| crystal | space group | functional | result |
|---|---|---|---|
| Co1 Nb1 | Cmcm, no. 63 | r2SCAN | abs(C_Q) for Co 42.8 MHz; position of the highest-frequency peak in the cobalt NQR spectrum 8.78 MHz |
| Au2 Ga1 Zr1 | I4/mmm, no. 139 | r2SCAN | abs(C_Q) for Ga 37.8 MHz; position of the highest-frequency peak in the gallium NQR spectrum 18.9 MHz |
| Ba2 Ge4 Ir4 Mg1 | Cmcm, no. 63 | r2SCAN | abs(C_Q) for Mg 14.5 MHz; position of the highest-frequency peak in the magnesium NQR spectrum 4.21 MHz |
| SrCaCu4 | Immm | r2SCAN | abs(C_Q) for Ca 1.20 MHz; position of the highest-frequency peak in the calcium NQR spectrum 0.257 MHz; electric field gradient (EFG) V_zz at copper nuclei 4.16 ×10²¹ V/m²; EFG asymmetry (Cu) 0.01; abs(C_Q) for Cu 22.1 MHz; position of the highest-frequency peak in the copper NQR spectrum 11.1 MHz |
| Ag2 Bi1 I6 Na1 | R3, no. 146 | r2SCAN+rVV10 | abs(C_Q) for Bi 33.5 MHz; position of the highest-frequency peak in the bismuth NQR spectrum 5.58 MHz |
| tetragonal spinel MnV2O4 | I4_1/a, no. 88 | r2SCAN+U | abs(C_Q) for V 9.74 MHz; position of the highest-frequency peak in the vanadium NQR spectrum 2.08 MHz; electric field gradient (EFG) V_zz at oxygen nuclei -0.78 ×10²¹ V/m²; EFG asymmetry (O) 0.36; abs(C_Q) for O 0.482 MHz; position of the highest-frequency peak in the oxygen NQR spectrum 0.141 MHz |
| Co1 Pt2 Ti1 | P4/mmm, no. 123 | r2SCAN | abs(C_Q) for Co 18.6 MHz; position of the highest-frequency peak in the cobalt NQR spectrum 3.99 MHz |
| K3Sc3TiS8 | R-3m | r2SCAN | abs(C_Q) for Sc 3.38 MHz; position of the highest-frequency peak in the scandium NQR spectrum 0.678 MHz; electric field gradient (EFG) V_zz at titanium nuclei 0.144 ×10²¹ V/m²; EFG asymmetry (Ti) 0.00; abs(C_Q) for Ti 0.861 MHz; position of the highest-frequency peak in the titanium NQR spectrum 0.185 MHz |
| N2 O1 Zr2 | I4/mmm, no. 139 | r2SCAN | abs(C_Q) for O 0.078 MHz; position of the highest-frequency peak in the oxygen NQR spectrum 0.023 MHz; electric field gradient (EFG) V_zz at nitrogen nuclei -0.008 ×10²¹ V/m²; EFG asymmetry (N) 0.00; abs(C_Q) for N 0.0042 MHz; position of the highest-frequency peak in the nitrogen NQR spectrum 0.0031 MHz |
| Cl6 Cs2 Pu1 Rb1 | P2_1/c, no. 14 | r2SCAN+U | abs(C_Q) for Rb 3.06 MHz; position of the highest-frequency peak in the rubidium NQR spectrum 1.54 MHz |
| Br4 Cs1 Li1 Sr1 | P2_1/m, no. 11 | r2SCAN+rVV10 | abs(C_Q) for Li 0.028 MHz; position of the highest-frequency peak in the lithium NQR spectrum 0.014 MHz; electric field gradient (EFG) V_zz at strontium nuclei 3.88 ×10²¹ V/m²; EFG asymmetry (Sr) 0.96; abs(C_Q) for Sr 28.6 MHz; position of the highest-frequency peak in the strontium NQR spectrum 4.39 MHz |
| Mg1 Se3 Zr1 | P2_1/m, no. 11 | r2SCAN+rVV10 | abs(C_Q) for Zr 10.2 MHz; position of the highest-frequency peak in the zirconium NQR spectrum 2.92 MHz |
| Ge2 Pd1 Rh1 Sr1 | I-4m2, no. 119 | r2SCAN | abs(C_Q) for Ge 28.4 MHz; position of the highest-frequency peak in the germanium NQR spectrum 4.47 MHz |
| Rb2K2ZnSb2 | R-3m | r2SCAN+rVV10 | abs(C_Q) for K 0.484 MHz; position of the highest-frequency peak in the potassium NQR spectrum 0.242 MHz; electric field gradient (EFG) V_zz at zinc nuclei -14.3 ×10²¹ V/m²; EFG asymmetry (Zn) 0.00; abs(C_Q) for Zn 42.2 MHz; position of the highest-frequency peak in the zinc NQR spectrum 12.7 MHz |
| Cu2 Ni6 V1 | P-62m, no. 189 | r2SCAN | abs(C_Q) for Cu 1.80 MHz; position of the highest-frequency peak in the copper NQR spectrum 0.899 MHz |
| Ba2 Cu2 S5 Zr1 | C2/m, no. 12 | r2SCAN | abs(C_Q) for Cu 10.4 MHz; position of the highest-frequency peak in the copper NQR spectrum 5.25 MHz; electric field gradient (EFG) V_zz at zirconium nuclei -8.02 ×10²¹ V/m²; EFG asymmetry (Zr) 0.49; abs(C_Q) for Zr 34.1 MHz; position of the highest-frequency peak in the zirconium NQR spectrum 9.82 MHz |
| RbNpI2Br6 | P-1 | r2SCAN+rVV10 | abs(C_Q) for I 2153 MHz; position of the highest-frequency peak in the iodine NQR spectrum 645 MHz |
| Br6 Cs1 Tc1 | C2/m, no. 12 | r2SCAN+rVV10 | abs(C_Q) for Tc 8.38 MHz; position of the highest-frequency peak in the technetium NQR spectrum 1.34 MHz |
| As1 F1 O4 Th1 | C2/m, no. 12 | r2SCAN | abs(C_Q) for As 45.2 MHz; position of the highest-frequency peak in the arsenic NQR spectrum 24.2 MHz; electric field gradient (EFG) V_zz at fluorine nuclei 3.13 ×10²¹ V/m²; EFG asymmetry (F) 0.51 |
| Al1 Na4 O6 Sb1 | C2, no. 5 | r2SCAN | abs(C_Q) for Sb 36.0 MHz; position of the highest-frequency peak in the antimony NQR spectrum 10.4 MHz |
| Al2 Au4 La1 Mg1 | R-3m, no. 166 | r2SCAN | abs(C_Q) for Mg 2.67 MHz; position of the highest-frequency peak in the magnesium NQR spectrum 0.801 MHz; electric field gradient (EFG) V_zz at aluminum nuclei 0.86 ×10²¹ V/m²; EFG asymmetry (Al) 0.00; abs(C_Q) for Al 3.04 MHz; position of the highest-frequency peak in the aluminum NQR spectrum 0.913 MHz |
| Bi2 In2 Pt1 Se2 | C2/m, no. 12 | r2SCAN+rVV10 | abs(C_Q) for Bi 374 MHz; position of the highest-frequency peak in the bismuth NQR spectrum 58.7 MHz; electric field gradient (EFG) V_zz at selenium nuclei 6.82 ×10²¹ V/m²; EFG asymmetry (Se) 0.85 |
| Ba1 Pd1 Sn4 | Cmcm, no. 63 | r2SCAN | abs(C_Q) for Pd 18.5 MHz; position of the highest-frequency peak in the palladium NQR spectrum 5.18 MHz |
| Ba1 Bi2 Mg1 Sr1 | Cmc2_1, no. 36 | r2SCAN+rVV10 | abs(C_Q) for Sr 19.8 MHz; position of the highest-frequency peak in the strontium NQR spectrum 3.29 MHz; electric field gradient (EFG) V_zz at magnesium nuclei 0.75 ×10²¹ V/m²; EFG asymmetry (Mg) 0.97; abs(C_Q) for Mg 3.61 MHz; position of the highest-frequency peak in the magnesium NQR spectrum 0.959 MHz |